Calculated properties

amorphous InGaZnO4, O atom (neighbours Ga at 1.83 Å (which has 4 O), Zn at 2.02 Å (5 O), In at 2.06 Å (5 O)), defect-free, quenched sample 5, 1 eV broadening, energy scale calibrated to ZnO's measured peak; r2SCAN with a full core hole (remark: such values missed their lab check; a learned potential made the glass); onset of the O K-edge absorption (where the cross-section reaches 0.25 Mb) 531.61 eV; centroid of the O K-edge absorption (over 528 to 548 eV) 538.41 eV; peak energy of the O K-edge absorption (1st of 3 peaks) 533.4 eV; peak energy of the O K-edge absorption (2nd of 3 peaks) 535.4 eV; peak energy of the O K-edge absorption (3rd of 3 peaks) 538.1 eV